Simulation summary

MgMnIn$_{4}$S$_{8}$ in R3m by r²SCAN shifted to the HSE06 gap => refractive index at 589 nm (across c) 2.62, refractive index at 589 nm (along c) 2.59
Ca$_{4}$AsSe$_{2}$I in P2/m by r²SCAN+rVV10 shifted to the HSE06 gap => refractive index at 589 nm (along b) 2.58, refractive index at 589 nm (at 52° from a) 2.60, refractive index at 589 nm (at 34° from c) 2.77
C7H3NO6U in P212121 by r²SCAN+rVV10 shifted to the HSE06 gap => refractive index at 589 nm (along a) 1.68, refractive index at 589 nm (along b) 1.81, refractive index at 589 nm (along c) 1.86
C$_{6}$H$_{16}$Ag$_{2}$Br$_{4}$N$_{2}$ in P2$_{1}$/c by r²SCAN+rVV10 shifted to the HSE06 gap => refractive index at 589 nm (at 6° from a) 1.81, refractive index at 589 nm (along b) 1.84, refractive index at 589 nm (nearly perpendicular to the ab plane) 1.84
SrNiRu$_{2}$O$_{8}$ in C2/m by r²SCAN+U shifted to the HSE06 gap => refractive index at 589 nm (at 23° from a) 2.28, refractive index at 589 nm (along b) 2.44, refractive index at 589 nm (at 27° from c) 2.45
Tl$_{2}$Mg(SeO$_{3}$)$_{2}$ in R$\bar{3}$m by r²SCAN shifted to the HSE06 gap => refractive index at 589 nm (across c) 2.18, refractive index at 589 nm (along c) 2.12
Sr$_{3}$Th$_{2}$NpN$_{6}$ in C2/m by r²SCAN shifted to the HSE06 gap => refractive index at 589 nm (at 33° from c) 2.50, refractive index at 589 nm (along b) 2.59, refractive index at 589 nm (at 14° from a) 2.61
KNaAgPS4 in I-4 by r²SCAN shifted to the HSE06 gap => refractive index at 589 nm (across c) 2.21, refractive index at 589 nm (along c) 2.12